{"compound": "ordered Sn0.5Ge0.1875Si0.3125", "space_group": "Pm, No. 6", "system": "gallium atom occupying a tin lattice site (Ga_Sn) (site 2 of 8), 1 in every 16 substituted", "method": "DFT (r2SCAN)", "a-axis length [Å]": 8.536, "length of lattice vector b [Å]": 4.184, "c-axis length [Å]": 12.86, "average distance from the dopant site to its 4 nearest neighbors [Å]": 2.572, "lattice volume change on a per-atom basis [%]": -1.579}
{"compound": "LaNiSb2", "space_group": "P4/nmm, No. 129", "system": "aluminum atom occupying a nickel lattice site (Al_Ni), with 12.5% aluminum", "method": "LAK", "mean density of states in a window of roughly ±0.4 eV centred on EF [states/eV per atom]": 0.515}
{"compound": "ordered GeSe0.625S0.375", "space_group": "Cm, No. 8", "method": "SCAN", "remark": "doubtful: it includes the strain energy of another functional's geometry", "GeS–GeSe mixing energy (P3m1 endmembers as reference) [meV atom⁻¹]": 4.641}
{"compound": "FeNi6(11-20) slab", "space_group": "R-3, No. 148", "system": "film thickness 9.8 Å", "method": "r²SCAN+rVV10", "mean density of states in a window of roughly ±0.2 eV centred on EF [states/eV per atom]": 0.997, "spin polarisation in the vicinity of the Fermi level [%]": -69.99, "maximum local spin moment [μ_B]": 3.214}
{"compound": "Ir3InAl2(110) slab", "space_group": "P4/mmm, No. 123", "system": "film thickness 8.4 Å", "method": "r²SCAN+rVV10", "mean density of states in a window of roughly ±0.2 eV centred on EF [states/eV per atom]": 0.543}
{"compound": "A15 Nb3Ir", "system": "aluminum atom occupying a niobium lattice site (Al_Nb), 1 in every 24 substituted", "method": "DFT (r2SCAN)", "substitutional energy [eV]": -0.17}
{"compound": "Ba2CdBi2", "space_group": "Cmc21", "method": "MACE-MPA-0 (machine-learned potential)", "remark": "without LO-TO splitting", "top zone-centre optical mode [cm⁻¹]": 104}
{"compound": "Na2ThAg2Se4(001) slab", "space_group": "C2/m, No. 12", "system": "film thickness 6.9 Å", "method": "vdW-DF2", "VBM depth below vacuum [eV]": 4.17}
{"compound": "SrNiSnGe2", "space_group": "I4mm", "system": "neutral Sn-on-Ge antisite, 25-atom cell, from the pure elements", "method": "hybrid DFT (HSE06)", "remark": "doubtful: it includes the strain energy of another functional's geometry", "formation energy E_f [eV]": 0.06}
{"compound": "CaNi2Ga", "space_group": "P63/mmc", "system": "(10-10) surface, 10.6 Å film", "method": "hybrid DFT (HSE06)", "remark": "doubtful: it includes the strain energy of another functional's geometry", "surface formation energy [J/m²]": 1.54}
{"compound": "BaRh6Si4", "space_group": "P-6m2, No. 187", "system": "tin atom occupying a silicon lattice site (Sn_Si) (9-fold site), with 8.33% tin", "method": "hybrid DFT (HSE06)", "mean density of states in a window of roughly ±0.4 eV centred on EF [states/eV per atom]": 0.257}
{"compound": "ordered YGa1.5Al1.5(0001) slab", "space_group": "R-3m, No. 166", "system": "film thickness 9.3 Å", "method": "r²SCAN+rVV10", "remark": "doubtful", "mean density of states in a window of roughly ±0.2 eV centred on EF [states/eV per atom]": 0.595}